Calculated properties

r2SCAN+rVV10 gives phosphorus(V) sulfide (P4S10) in Cc a density ρ of 1.78 g/cc and an E_coh of 3.39 eV/atom. Experimentally, P4S10 (P-1) has a density of 2.09 g/cm³ (290 K).
DFT-r2SCAN gives CuZn2O3 in C2/c a density ρ of 6.06 g/cc, an energy relative to the most stable decomposition products of 138 meV atom⁻¹ and an E_coh of 3.77 eV/atom.
DFT-r2SCAN gives MgCdZnO3 in P6_1 a density ρ of 5.45 g/cc, an energy relative to the most stable decomposition products of 73 meV atom⁻¹ and an E_coh of 4.01 eV/atom.
DFT-r2SCAN predicts that HfNiGe in Pnma has a density ρ of 11.33 g/cc, an energy relative to the most stable decomposition products of 37 meV atom⁻¹, an E_coh of 5.73 eV/atom and a DOS(E_F) of 0.12 per eV per atom.
DFT-r2SCAN predicts that SrYGaTe4 in Pnma has a density ρ of 4.74 g/cc, an energy relative to the most stable decomposition products of 29 meV atom⁻¹ and an E_coh of 3.86 eV/atom.
r2SCAN+rVV10 gives SnIrTeSe6 in P-31c a density ρ of 6.76 g/cc, an energy relative to the most stable decomposition products of 15 meV atom⁻¹, an E_coh of 3.59 eV/atom and a DOS(E_F) of 0.39 per eV per atom.
r2SCAN+U predicts that CuNi9O10 in P-1 has a density ρ of 6.80 g/cc and an energy relative to the most stable decomposition products of 26 meV atom⁻¹.
r2SCAN+U predicts that AlV2O4 in P4_122 has a density ρ of 4.46 g/cc and an energy relative to the most stable decomposition products of 98 meV atom⁻¹.
DFT-PBEsol gives LuYMn4 in I-4m2 a density ρ of 8.70 g/cc, an energy relative to the most stable decomposition products of 96 meV atom⁻¹ and a DOS(E_F) of 1.08 per eV per atom.
DFT-r2SCAN predicts that Ba2Cu2Se3 in P-1 has a density ρ of 4.93 g/cc, an energy relative to the most stable decomposition products of 52 meV atom⁻¹ and an E_coh of 4.16 eV/atom.
DFT-r2SCAN predicts that Ba2Fe3PdAs4 in Ibam has a density ρ of 6.50 g/cc, an energy relative to the most stable decomposition products of 0 meV atom⁻¹, an E_coh of 4.09 eV/atom and a DOS(E_F) of 0.39 per eV per atom.
LAK predicts that Cs3Na2SiP3 in Cmce has a density ρ of 3.50 g/cc and an energy relative to the most stable decomposition products of 1 meV atom⁻¹.
DFT-r2SCAN gives Ca3MoO5 in Cc a density ρ of 4.16 g/cc, an energy relative to the most stable decomposition products of 80 meV atom⁻¹ and an E_coh of 5.72 eV/atom.
DFT-r2SCAN predicts that MgBeH4 in Pnma has a density ρ of 1.05 g/cc, an energy relative to the most stable decomposition products of 26 meV atom⁻¹ and an E_coh of 2.63 eV/atom.
DFT-r2SCAN gives AuAlSi2 in C2/m a density ρ of 6.16 g/cc, an energy relative to the most stable decomposition products of 36 meV atom⁻¹, an E_coh of 4.26 eV/atom and a DOS(E_F) of 0.14 per eV per atom.
DFT-r2SCAN predicts that Ba2PF in R-3m has a density ρ of 4.65 g/cc, an energy relative to the most stable decomposition products of 100 meV atom⁻¹ and an E_coh of 4.33 eV/atom.